Computed values

We ran r²SCAN on La₃Si₂ in #71 and found that its mean net atomic charge of La from Bader analysis is 1.05 e and its mean net atomic charge of Si from Bader analysis is -1.57 e. When In6IrSe2S in P1 is calculated with r²SCAN+rVV10, the mean net atomic charge of In from Bader analysis is 0.69 e, the mean net atomic charge of Ir from Bader analysis is -1.26 e, the mean net atomic charge of Se from Bader analysis is -0.94 e and the mean net atomic charge of S from Bader analysis is -1.01 e. We ran r²SCAN+rVV10 on C₁₃H₁₄N₃O₄P in #5 and found that its mean net atomic charge of C from Bader analysis is 0.17 e, its mean net atomic charge of H from Bader analysis is 0.28 e, its mean net atomic charge of P from Bader analysis is 3.87 e, its mean net atomic charge of O from Bader analysis is -1.51 e and its mean net atomic charge of N from Bader analysis is -1.32 e. When Hf₄SiTe₅ in #12 is calculated with r²SCAN+rVV10, the mean net atomic charge of Hf from Bader analysis is 1.68 e, the mean net atomic charge of Si from Bader analysis is -1.94 e and the mean net atomic charge of Te from Bader analysis is -0.96 e.